According to r2SCAN+rVV10, CoCp(CO)2 adsorbed on hydroxylated bixbyite Y2O3(111), with 3.1 bridging OH per nm² (adsorbed as the whole molecule, 0.52 per square nanometre) (remark: a bond of the surface opens) has a length of the shortest adsorbate-to-surface Co-Y bond of 3.33 Å, a length of the shortest adsorbate-to-surface C-Y bond of 2.96 Å, a length of the shortest adsorbate-to-surface O-Y bond of 2.33 Å, a length of the shortest adsorbate-to-surface C-O bond of 1.30 Å, a largest change in Co-C bond length on adsorption of 0.174 Å and a largest change in C-O bond length on adsorption of 0.108 Å.